Simulation summary

With hybrid DFT (HSE06), we obtain for CaAs₂O₆ [No. 162] a theoretical band gap of 5.8 eV. With hybrid DFT (HSE06), we obtain for Ag16Hg8CoSn7Se8S24 [Cm] a theoretical band gap of 0.0 eV. Calculations on Sr₃Ga₂O₆ [No. 139] with r2SCAN+rVV10 yield a theoretical band gap of 1.8 eV. With hybrid DFT (HSE06), we obtain for BaZn₂Si₂O₇ [No. 63] a theoretical band gap of 5.3 eV. With DFT (r2SCAN), we obtain for PrAuGe [No. 186] (remark: 4f levels left out) a theoretical band gap of 0.0 eV. With r2SCANh, we obtain for LiAg₇Rh₈S₁₆ [No. 8] a theoretical band gap of 1.6 eV. With GW (G0W0@r2SCAN), we obtain for Zn3SeS2 [Cc] (start: r²SCAN) a theoretical band gap of 3.3 eV. Calculations on Sc₈VSi₇O₂₈ [No. 8] with r2SCAN0 yield a theoretical band gap of 4.3 eV. Calculations on Eu2Ti2O7 [Fd-3m] with DFT (r2SCAN) yield a theoretical band gap of 0.4 eV. Calculations on rutile GeO2 [P42/mnm] with HSE06 with spin-orbit coupling yield a theoretical band gap of 3.7 eV. Experiment gives it an optical gap of 5.35 eV (rutile, direct-allowed transition). With DFT (r2SCAN), we obtain for BiCuPtS3 [P212121] a theoretical band gap of 0.7 eV. Calculations on Sr₃P₄ [No. 43] with hybrid DFT (HSE06) yield a theoretical band gap of 1.5 eV.